Computed values

Crystal & Space group & Case & Theory & Remark & Result \\
\hline
low quartz (silica) & - & -2% (0001) biaxial strain & DFT (PBEsol) & - & energy relative to the unstrained cell 3.345 meV/atom; mean in-plane stress, positive in tension -1.690 GPa \\
ordered PbZr$_{0.5}$Hf$_{0.5}$O$_3$ & P4/mmm & at the lattice parameters of Pb$_2$ZrTiO$_6$ & DFT (PBE) & - & hole mass (harmonic mean over directions) 0.452 m_e \\
GeSc$_2$Te$_4$ & I-4m2 & pressurized to 4 GPa & MACE-MPA-0 (machine-learned potential) & - & volume 27.4 Å³/atom \\
Sn$_2$Sb$_2$Se$_5$ & Cm & -2% [100] uniaxial strain & DFT (r2SCAN) & - & lattice constant a 12.95 Å; lattice constant b 5.870 Å; lattice constant c 9.263 Å; density 5.673 g/cm³; mean distance to the nearest neighbour 2.741 Å; shortest distance from Se to its first shell of neighbours 2.671 Å \\
thiospinel CoNi$_2$S$_4$ & Fd-3m & -2% (100) biaxial strain & DFT (PBE) & - & density 4.978 g/cm³; mean distance to the nearest neighbour 2.163 Å; shortest distance from Co to its first shell of neighbours 2.119 Å; longest distance from Co to its first shell of neighbours 2.129 Å; strain normal to the (100) plane 1.991 % \\
KLaCrO3 & C2 & +1.6% biaxial strain in the (001) plane & hybrid DFT (HSE06) & - & magnetic moment 0.00 μB/atom \\
Au$_2$CdSnO$_4$ & P4mm & - & hybrid DFT (HSE06) & - & calculated band gap 0.00 eV \\
TaOSe & Cmmm & - & SevenNet-0 (machine-learned potential) & - & bulk modulus 145 GPa \\
AlBN$_2$ & R3m & - & GW (G0W0 from PBE) & - & calculated band gap 4.65 eV \\
zirconium diselenide & - & sheet & DFT (PBE) & - & calculated band gap 0.51 eV \\
ordered Li$_3$Cd$_{0.5}$Zn$_{0.5}$ & R-3m & - & MACE-MPA-0 (machine-learned potential) & - & formation energy -0.14 eV/atom \\
ordered GaTe$_{0.5}$Se$_{0.5}$ & R3m & - & DFT-LDA & doubtful: it includes the strain energy of another functional's geometry & formation energy -0.38 eV/atom \\
WMoN2 & Pmma & +3% uniaxial strain along [010] & DFT (r2SCAN) & - & density of states within about 0.2 eV of the Fermi level 0.396 states/eV per atom; energy relative to the unstrained cell 13.47 meV/atom; uniaxial stress, positive in tension 14.20 GPa \\
TaRuRhAl & P4mm & - & DFT (PBEsol) & - & bulk modulus 235 GPa \\
Gd$_2$Fe$_5$B$_2$C$_2$ & C2/m & - & PBE+U & - & formation energy -0.19 eV/atom \\
Ti$_2$CN & P4/mmm & - & DFT (r2SCAN) & - & density of states within about 0.2 eV of the Fermi level 0.305 states/eV per atom; mean Fermi velocity 6.258 10⁵ m/s \\
TiVO$_4$ & Cmmm & +1.6% biaxial strain parallel to (100), zero out-of-plane strain & DFT (PBEsol) & - & mean distance to the nearest neighbour 1.936 Å; shortest distance from O to its first shell of neighbours 1.933 Å; longest distance from O to its first shell of neighbours 2.036 Å \\
yttrium tantalate & P-4m2 & - & revPBE & doubtful & hole mass (harmonic mean over directions) 1.343 m_e \\
Zn$_3$S$_2$Se & Cm & - & DFT (PBE) & - & volume 21.3 Å³/atom \\
ordered MgS$_{0.5}$Se$_{0.25}$Te$_{0.25}$ & P3m1 & - & DFT (PBEsol) & - & density 2.952 g/cm³; mean distance to the nearest neighbour 2.508 Å; lattice constant a 4.178 Å; lattice constant c 13.69 Å; mean distance from the Mg site to its 4 nearest neighbours 2.567 Å \\
Cs$_2$TlBiBr$_6$ & Fm-3m & - & hybrid DFT (HSE06) & - & calculated band gap 2.33 eV \\
ordered InSbSe$_{0.5}$Te$_{2.5}$ & Cm & - & PBE+D3(BJ) & - & volume 29.9 Å³/atom \\
GaAlN2 & P3m1 & - & DFT (PBEsol) & - & static dielectric constant 9.5 \\
GaBP2 & P3m1 & +2% biaxial strain in the (0001) plane, other dimensions held & HSE06@PBE & - & calculated smallest direct gap 1.653 eV \\